Computed values

With r2SCAN, we obtain for MnFeNi6 (No. 123) a nearest neighbours (Fe–Ni) of 2.47 Å, a nearest neighbours (Ni–Ni) of 2.47 Å and a nearest neighbours (Mn–Ni) of 2.50 Å.

With r2SCAN+rVV10, we obtain for Ba5In2Sb6 (Pbam) a nearest neighbours (In–Sb) of 2.87 Å, a nearest neighbours (Sb–Sb) of 2.87 Å and a nearest neighbours (Ba–Sb) of 3.50 Å.

With r2SCAN with spin–orbit coupling, we obtain for Ti3VRu2 (No. 123) a magnetic anisotropy constant of 0.10 MJ/m³ and a magnetic anisotropy energy of 0.057 meV per magnetic atom.

With r2SCAN, we obtain for La6CoGe2S14 (P3) a formation energy of -1.84 eV per atom.